Crystal	Theory	Remark	Distance to the nearest Ru atom (at the easiest hop's saddle) [Å]	Height above the clean surface's outermost atom (at the easiest hop's saddle) [Å]	Bader charge (at the easiest hop's saddle) [e]	Magnitude of its Hirshfeld spin moment (at the easiest hop's saddle) [μB]
lone Mo adatom on the Cu-alloyed Ru(0001) surface, with Cu in 25% of top-layer sites	r²SCAN+rVV10	the slab's magnetism may be an artefact; the added element's arrangement is assumed	2.15	1.52	0.51	0.12